First-principles data

At the PBE level, CuS (P4₂/mmc, No. 131) shows a density of states within about 0.2 eV of the Fermi level of 0.398 states/eV per atom and a mean Fermi velocity of 6.123 10⁵ m/s.
At the PET-OMat-S (machine-learned potential) level, BiZnS (Pnma, No. 62) shows a shear modulus (Hill average) of 9.00 GPa, a Young's modulus (Hill average) of 23.98 GPa, a Poisson's ratio (Hill average) of 0.333, a longitudinal speed of sound in a polycrystal of 2.420 km/s, a transverse speed of sound in a polycrystal of 1.212 km/s and an elastic Debye temperature of 133.8 K.
At the r²SCAN level, TmAs (Fm3̄m, No. 225) (at the lattice parameters of TmSb) (remark: doubtful) shows a density of states within about 0.2 eV of the Fermi level of 2.665 states/eV per atom.
According to LDA, InGaAs₂ (P3m1, No. 156) has an energy of formation of -0.22 eV per atom.
At the SCAN level, CaF2-type Ga₂Pt (remark: doubtful: it includes the strain energy of another functional's geometry) shows an energy of formation of -0.77 eV per atom.
At the PBE+D3(BJ) level, SnVSe₄ (P3̄m1, No. 164) (spin polarisation off) shows a lattice constant a of 3.603 Å, a lattice constant c of 11.80 Å, a density of 6.076 g/cm³ and a mean distance to the nearest neighbour of 2.606 Å.
According to PBEsol, In₄As₃Sb (Fmm2, No. 42) has a lattice constant a of 8.776 Å, a lattice constant b of 8.784 Å, a lattice constant c of 12.36 Å, a density of 5.617 g/cm³ and a mean distance to the nearest neighbour of 2.661 Å.
At the HSE06@PBE level, Sn₃ZnO₄ (P4mm, No. 99) (at the lattice parameters of CdSn₃O₄) shows a computed band gap of 1.73 eV.
According to r²SCAN, In₃P₂As (Pmm2, No. 25) (-2% (001) biaxial strain) has a volume of 26.1 Å³ per atom.
At the HSE06@PBE level, RuLa₂LiO₆ (P2₁/c, No. 14) (-1.5% (010) biaxial strain) shows a net moment of 0.30 μB per atom.
At the GFN1-xTB (tight binding) level, Ni₄CoSi₁₀ (Immm, No. 71) shows a volume of 14.6 Å³ per atom.
At the r²SCAN level, NdB₆ (Pm3̄m, No. 221) shows a net moment of 0.52 μB per atom.